{"compound": "double perovskite LiLa2NbO6", "system": "+1% biaxial strain in (001), no Poisson relaxation", "method": "GGA-PBEsol", "remark": "without LO-TO splitting", "highest zone-center phonon frequency [cm-1]": 696}
{"compound": "rhombohedral C1 Mg1 N2", "space_group": "R-3m", "system": "+2% biaxial strain in (0001), no Poisson relaxation", "method": "r2SCAN meta-GGA", "remark": "without LO-TO splitting", "highest zone-center phonon frequency [cm-1]": 2114}
{"compound": "orthorhombic Au2 Ba1 Si1", "space_group": "Pmmn", "method": "GGA-PBEsol", "remark": "without LO-TO splitting", "highest zone-center phonon frequency [cm-1]": 274}
{"compound": "CuAuIn", "space_group": "Imma", "method": "HSE06 hybrid DFT", "remark": "without LO-TO splitting", "highest zone-center phonon frequency [cm-1]": 212}
{"compound": "trigonal Al3 As1 N2", "space_group": "P3m1", "method": "GGA-PBEsol", "remark": "without LO-TO splitting", "highest zone-center phonon frequency [cm-1]": 813}
{"compound": "orthorhombic F6 N1 O2 Ru1", "space_group": "Cmmm", "method": "SevenNet-0+D3(BJ) (machine-learned potential)", "remark": "doubtful: it relaxed to a cell whose proportions differ from the given one's by over 8%; without LO-TO splitting", "highest zone-center phonon frequency [cm-1]": 2499}
{"compound": "monoclinic ordered In0.5Ga0.5As", "space_group": "Cm", "system": "+1.5% biaxial strain in (001), no Poisson relaxation", "method": "GGA-PBEsol", "remark": "without LO-TO splitting", "highest zone-center phonon frequency [cm-1]": 239}
{"compound": "monoclinic Br1 I2", "space_group": "C2", "method": "HSE06+D3", "remark": "doubtful: it relaxed to a cell whose proportions differ from the given one's by over 8%; without LO-TO splitting", "highest zone-center phonon frequency [cm-1]": 179}
{"compound": "FeSi-type RuSi", "space_group": "P2_13", "system": "+3% axial strain along [001] at fixed cross-section", "method": "CHGNet 0.3.0 (machine-learned potential)", "remark": "without LO-TO splitting", "highest zone-center phonon frequency [cm-1]": 225}
{"compound": "BaMgCu2", "space_group": "R-3m", "system": "on the lattice of BaMgAu2", "method": "SOGGA", "remark": "without LO-TO splitting", "highest zone-center phonon frequency [cm-1]": 245}
{"compound": "tetragonal Cu4 In2 La1", "space_group": "I4/mmm", "method": "PET-MAD-S 1.6 (machine-learned potential)", "remark": "without LO-TO splitting", "highest zone-center phonon frequency [cm-1]": 242}
{"compound": "cubic Hf1 Ni3", "space_group": "Pm-3m", "method": "optB88-vdW", "remark": "without LO-TO splitting", "highest zone-center phonon frequency [cm-1]": 230}
{"compound": "Sc4TiVCo6", "space_group": "C2/m", "method": "GGA-PBEsol", "remark": "without LO-TO splitting", "highest zone-center phonon frequency [cm-1]": 308}
{"compound": "LiCuS", "space_group": "F-43m", "method": "GGA-PBEsol", "remark": "without LO-TO splitting", "highest zone-center phonon frequency [cm-1]": 390}
{"compound": "Mg2CdHgS2Se2", "space_group": "Pmm2", "system": "+3% biaxial strain in the (010) plane, other dimensions held", "method": "GGA-PBEsol", "remark": "without LO-TO splitting", "highest zone-center phonon frequency [cm-1]": 290}
{"compound": "rhombohedral Hg1 S2 Se3 Zn4", "space_group": "R3m", "method": "MACE-MPA-0 (machine-learned potential)", "remark": "without LO-TO splitting", "highest zone-center phonon frequency [cm-1]": 302}